DFT results

1. hexagonal Sc$_{4}$InGeC$_{2}$ [P$\bar{6}$m2], point defect Ge$_{\mathrm{i}}^{0}$, 32-atom supercell, referenced to the pure elements: optB88-vdW (remark: doubtful: it includes the strain energy of another functional's geometry) formation enthalpy 1.68 eV